formula; functional; stretched Al-I bond length in the TS geometry (bond breaking) [Å]; rigid-slab imaginary frequency at the first-order saddle point, given as a positive number [1/cm]; q_ads(TS), net Bader charge [e]; ZPE correction to Ea,fwd [eV]
the reaction AlHI* → AlH* + I* on Al-terminated NiAl(100); rev-vdW-DF2; 3.24; 30; -1.03; -0.01